Simulation summary

Compound, Symmetry, System, Method, Remark, Smallest-magnitude principal value of the ⁷Li hyperfine tensor [MHz], A(⁷Li) principal value (middle in magnitude) [MHz], ⁷Li A-tensor eigenvalue with the largest absolute value [MHz]
α-quartz SiO2, P3221, "Al on Si's site next to interstitial Li, charge +1, spin 1/2, about C1 symmetry, nucleus: Li with 4 O at 1.93 to 2.00 Å, 1 Al at 2.58 Å and 1 Si at 2.59 Å, part of the defect, 3.8 Å from the atom with the most spin", HSE06, "HSE06, which gave the structure, may spread the hole too far", 0.59, -0.76, -1.20